Crystal & Space group & System & Theory & Remark & Surface energy [J/m²] \\
\hline
KSrBiMoO6 & Pna21 & (221) surface & r²SCAN & perhaps lowered by a distortion & 0.43 \\
cadmium beryllium sulfide CdBeS$_{2}$ & I-42d, #122 & (102) slab & r²SCAN+rVV10 & - & 0.67 \\
scandium titanium cobalt silicide ScTiCo$_{2}$Si$_{2}$ & P2$_{1}$/c, #14 & (011) slab & r²SCAN & - & 1.83 \\
ZrSi2-type TiGe$_{2}$(021) surface & - & - & r²SCAN & - & 1.06 \\
Ti3Mo2Tc2 & R-3m & (10-14) surface & r²SCAN & - & 2.91 \\
Sn$_{9}$As$_{6}$OS$_{2}$(001) surface & Cm, #8 & - & r²SCAN & - & 0.33 \\
cesium bismuth molybdenum oxide CsBiMo$_{2}$O$_{8}$ & Pccm, #49 & (001) slab & r²SCAN & - & 0.32 \\
PrWN3 & Pnma, no. 62 & (100) surface & r²SCAN & - & 1.31 \\
Ge31NbTe8Se24 & R3m & (10-11) surface & r²SCAN+rVV10 & - & 0.31 \\
lanthanum titanium oxide La$_{2}$TiO$_{5}$ & Pnma, #62 & (110) slab & r²SCAN+U & - & 0.80 \\
yttrium molybdenum nitride YMoN$_{2}$ & Pnma, #62 & (103) slab & r²SCAN & - & 1.79 \\
cadmium zinc telluride Cd$_{3}$ZnTe$_{4}$ & Pmn2$_{1}$, #31 & (110) slab & r²SCAN+rVV10 & - & 0.35 \\
copper titanium selenide CuTiSe$_{2}$ & R3m, #160 & (10-14) slab & r²SCAN & - & 0.38 \\
KMoO3 & Pm-3m & (110) surface & r²SCAN+rVV10 & - & 1.37 \\
RuIr$_{3}$Zn$_{12}$ intermetallic & P-6m2, #187 & (0001) slab & r²SCAN & - & 1.13 \\
silver gallium oxide Ag$_{2}$GaO$_{4}$ & I4$_{1}$/amd, #141 & (112) slab & r²SCAN & perhaps lowered by a distortion & 0.62 \\